Computed values

## CrYBr in No. 164, double counting: following, kelvin: 600
PBEsol+DMFT at 600 K, paramagnetic results
DMFT gap in the paramagnetic phase: 0.0 eV
mass enhancement m*/m from DFT+DMFT: 1.7
Sommerfeld coefficient γ per formula unit from DMFT: 8.4 mJ/(mol K²)
maximum single-axis long-lived local moment of the paramagnetic phase from DMFT: 0.8 μ_B
largest instantaneous local magnetic moment along one axis from DMFT: 2.29 μ_B